At the PBEsol on HSE06 geometries level, Zn on Si's site next to interstitial Ni in diamond cubic Si (Fd-3m) (charge -1, spin 1/2, about Cs symmetry, nucleus: Si with 1 Ni at 2.30 Å and 4 Si at 2.35 to 2.45 Å, 2.3 Å from the atom with the most spin) (remark: the isotropic part lacks core polarization) shows a ²⁹Si a$_{iso}$ of -5.73 MHz and a b(²⁹Si) (A∥ = a + 2b) of -7.27 MHz. At the r2SCAN-D4/SMD//B3LYP-D4 with no outer waters level, the aqueous conversion of [Co(C2H3O2)3(H2O)3]⁻ (octahedral, quartet, ligand bound by 3 carboxyl O) to [Co(C2H3O2)3(H2O)2]⁻ (octahedral, quartet, ligand bound by 4 carboxyl O) (balanced by liquid water; ligand, in any protonation state: acetate) (remark: not checked against measurements) shows a standard Gibbs energy change at 25 °C of 3.7 kJ mol⁻¹. According to HSE06, a Ge-for-Mg substitution (Ge$_\text{Mg}$) in magnesium oxide (charge +1, spin 1/2, about Oh symmetry, nucleus: Mg with 6 O at 2.07 to 2.13 Å, 3.01 Å from the atom with the most spin, mean of 12 alike) (remark: this charge is never the stable one; the isotropic part lacks core polarization) has a smallest-magnitude principal value of the ²⁵Mg hyperfine tensor of 0.26 MHz, a ²⁵Mg HFC principal component A$_{ii}$ (middle in magnitude) of 0.47 MHz and a largest-magnitude principal value of the ²⁵Mg hyperfine tensor of 0.55 MHz. At the r2SCAN+rVV10 on rescaled rev-vdW-DF2 geometries level, the Ir_Rh substitutional defect 3.3 Å beneath the Si-terminated MnP-type RhSi(011) surface (indexed with b < a < c) (remark: the same calculation in rev-vdW-DF2 missed its lab check on pure metals) shows an E$_{sub}$ (Ir replacing Rh, solid Ir and Rh as references) of 0.20 eV.